Computed values

Task: estimate the r²SCAN on r²SCAN+rVV10 geometries result for a surface O atom (bonded to Si, and to Hf of the adsorbate; 0.6 Å below the adsorbate-free surface's top heavy atom; one of 2 alike) beside the adsorbed product of the step O-H* + O-Hf(NEt2)3* → (O)2Hf(NEt2)2* + HNEt2 (earlier: Hf(NEt2)4 binds at O-H and loses NEt2 as HNEt2) on amorphous SiO2 with 4.1 OH per nm² (coverage 0.69 per nm²) (remark: one small patch, and a learned potential made the glass; the surface is metastable, as it has a lower form; the product may have lower forms).
Answer: Bader atomic charge q(O) in the electronic ground state -1.47 e, Bader charge on O in the core-hole state, including the charge of the hole -0.83 e and initial-state ΔBE(O 1s) range across like atoms (max − min) 0.15 eV

Q: What does r²SCAN on r²SCAN+rVV10 geometries give for an O atom (in Cl2HHfO; bonded to H and Hf, and to Hf of the surface; accepting an H bond from O) of the adsorbed product of the step O-HfCl3* + H2O → O-HfCl2(OH)* + HCl (earlier: HfCl4 binds at O-H and loses Cl as HCl) on a-HfO2 with OH coverage of 6.7 nm⁻² (coverage 0.84 per nm²) (remark: one small patch, and a learned potential made the glass; the product may have lower forms)?
A: The Bader atomic charge q(O) in the electronic ground state is -1.32 e, the Bader charge on O in the core-hole state, including the charge of the hole is -0.85 e and the increase in the adsorbate's Bader electron population with the core hole (an overestimate of the charge transfer) is 0.22.